AlN, Os on the Al site (OsAl), charge +3, spin 1, about C3v symmetry, nucleus: Os with 4 N at 1.86 to 1.90 Å, part of the defect and with the most spin; DFT-HSE06 (remark: transition-metal guests' couplings missed their lab check; much of the isotropic part may be the PAW potential's error; the PAW potential made test molecules' isotropic parts too large; the orbital term is left out, and may be large; the isotropic part lacks core polarization; in a test radical the isotropic part was over 25% off the all-electron value); principal value of A(¹⁸⁹Os) with the smallest absolute value -214 MHz; intermediate-magnitude principal value of the ¹⁸⁹Os hyperfine tensor -259 MHz; largest-magnitude principal value of A(¹⁸⁹Os) -259 MHz